First-principles data

PET-OMat-S (machine-learned potential) predicts that a two-dimensional structure of Ga3TeSe2 has an energy of mixing from GaTe and GaSe as such sheets of 8.460 meV/atom.
DFT-r2SCAN predicts that a two-dimensional structure of Ga3Te2Se has an energy of mixing from GaTe and GaSe as such sheets of 10.22 meV/atom.
PBEsol+D3(BJ) gives a two-dimensional structure of ordered GaTe0.5Se0.5 (remark: doubtful: it includes the strain energy of another functional's geometry) an energy of mixing from GaTe and GaSe as such sheets of 12.39 meV/atom.
DFT-r2SCAN predicts that a two-dimensional structure of Ga6TeSe5 has an energy of mixing from GaTe and GaSe as such sheets of 6.833 meV/atom.